Simulation summary

crystal  case  functional  remark  result
reaction Ru(C6H6)(chd)* → Ru(cyclo[CCHCHCHCHCH])(chd)* + H* on Al-terminated RuAl(100) precovered with 22.3 Ru per nm²  1.61 nm² cell, chd: 1,3-cyclohexadiene  r²SCAN+rVV10//rev-vdW-DF2  the same calculation in rev-vdW-DF2 missed its lab check on clean surfaces' barriers; the surface itself rearranges; may include the slab's own magnetism; an adsorbate's ring lies on the surface, and has nearly left its metal; it may split as it lands; the barrier may be far too high, as the path may not begin at the reactant's lowest pose; the program warned about an electronic state; the search may have missed a lower arrangement of the layer; a lower path, on which other bonds change too, may exist; the barrier may be too low, as DFT didn't follow the whole path  activation energy from the adsorbed reactant 1.46 eV
Si2Cl6(ads) → SiCl2SiCl3(ads) + Cl(ads) on TiSi2(111) (C54 phase, Si termination, I precoverage 5.1 nm⁻²)  supercell area of 1.36 nm²  RPBE//rev-vdW-DF2  the layer rearranges into a higher form than its reference, and a lower one may exist; only an estimate, as no saddle converged; the reactant is unbound in this method, so this means little  activation energy from the adsorbed reactant 3.57 eV
reaction Mo(CH2CHCH2)Cp(CO)2* → Mo(CH2CHCH)Cp(CO)2* + H* on Mo(110) precovered with 4.6 NH per nm²  supercell area of 1.75 nm²  rev-vdW-DF2  this method missed its lab check on clean surfaces' barriers; the barrier may be too high, as the path starts above the reactants' lowest state  activation energy from the adsorbed reactant 1.16 eV; Ea,app (from the gas-phase reactant) -3.61 eV; change in transition-state energy from the clean surface, with both energies relative to the gas 0.77 eV
SiH2I2* → SiH2I* + I* on Ni/Si-terminated NiSi(111) with 8.6 preadsorbed CO per nm²  supercell area of 1.16 nm²  optB88-vdW//rev-vdW-DF2  the same calculation in rev-vdW-DF2 missed its lab check on clean surfaces' barriers; the surface itself rearranges; it may split as it lands; the layer rearranges into a higher form than its reference, and a lower one may exist  activation energy from the adsorbed reactant 2.09 eV
the reaction SiBr3* → SiBr2* + Br* on Si-terminated Mo5Si3(110)  -  rev-vdW-DF2  this method missed its lab check; further bonds break past the saddle  activation energy from the adsorbed reactant 0.14 eV
reaction TaF* → Ta* + F* on Al-terminated Al3Ta(110) precovered with 8.6 F per nm²  supercell area of 1.4 nm²  RPBE//rev-vdW-DF2  the surface itself rearranges; the layer rearranges into a higher form than its reference, and a lower one may exist; the barrier may be too high, as the path starts above the reactants' lowest state; the saddle has no imaginary mode on a rigid slab  activation energy from the adsorbed reactant 2.62 eV
the reaction AlCl3* → AlCl2* + Cl* on Al/Sc-terminated Al3Sc(111) precovered with 16.4 Al per nm²  1.16 nm² cell  r²SCAN+rVV10//rev-vdW-DF2  the same calculation in rev-vdW-DF2 missed its lab check on clean surfaces' barriers; the surface itself rearranges; an adsorbed state may be short-lived; further bonds break past the saddle  activation energy from the adsorbed reactant 0.44 eV
the reaction CH2CN* → CH2* + CN* on Hf/N-terminated HfN(100)  -  RPBE//rev-vdW-DF2  -  activation energy from the adsorbed reactant 1.64 eV
dissociation of adsorbed Rh(acac)(CO)2 into Rh(CO)2* and acac* on rhodium(111) bearing a CH3 precoverage of 6.4 nm⁻²  1.57 nm² cell, acac: acetylacetonate  RPBE//rev-vdW-DF2  DFT didn't follow the whole path  activation energy from the adsorbed reactant 4.16 eV; change in transition-state energy from the clean surface, with both energies relative to the gas 3.69 eV
the reaction AlH3Br* → AlH3* + Br* on Al-terminated D023-ZrAl3(110)  -  rev-vdW-DF2  this method missed its lab check  activation energy from the adsorbed reactant 0.10 eV
reaction AlH(CH3)2* → Al(CH3)2* + H* on Al-terminated θ-CuAl2(001) precovered with 2.2 Me-amd per nm²  1.83 nm² cell, Me-amd: N,N'-dimethylacetamidinate  rev-vdW-DF2  this method missed its lab check on clean surfaces' barriers; the layer has a lower arrangement that the search missed  activation energy from the adsorbed reactant 0.56 eV; reverse reaction barrier with respect to separately adsorbed products 0.07 eV; Ea,app (from the gas-phase reactant) -1.45 eV
step with initial state cyclo[C(O)CCHCHCCCH2CH2]* and final state CHCHCC(O)CH2CH2CC* on Ir (100)  -  optB88-vdW//rev-vdW-DF2  the same calculation in rev-vdW-DF2 missed its lab check  activation energy from the adsorbed reactant 0.86 eV
reaction CoCp2* → Co(cyclo[CCHCHCHCH])(Cp)* + H* on Co/Si-terminated CoSi(100) precovered with 2.6 N(CH3)2 per nm²  supercell area of 1.56 nm²  RPBE//rev-vdW-DF2  the reactant is unbound in this method, so this means little  activation energy from the adsorbed reactant 0.55 eV
reaction Ni(acac)2* → Ni(acac)* + acac* on Al/Ni-terminated NiAl(110) precovered with 21.9 Ni per nm²  1.64 nm² cell, acac: acetylacetonate  r²SCAN+rVV10//rev-vdW-DF2  the same calculation in rev-vdW-DF2 missed its lab check on clean surfaces' barriers; may include the slab's own magnetism; the program warned about an electronic state; only an estimate, as no saddle converged  activation energy from the adsorbed reactant 0.37 eV
the reaction MoOBr4* → MoBr4* + O* on Mo/Si-terminated tetragonal MoSi2(110)  -  rev-vdW-DF2  this method missed its lab check  activation energy from the adsorbed reactant 0.72 eV; Ea,app (from the gas-phase reactant) -4.85 eV
reaction Ti(CH3CH(CH2)CH3)CpCl2* → Ti(CH3C(CH2)CH3)CpCl2* + H* on Al-terminated γ-TiAl(110)  -  optB88-vdW//rev-vdW-DF2  the same calculation in rev-vdW-DF2 missed its lab check; the barrier may be far too high, as the path may not begin at the reactant's lowest pose; further bonds break past the saddle  activation energy from the adsorbed reactant 0.68 eV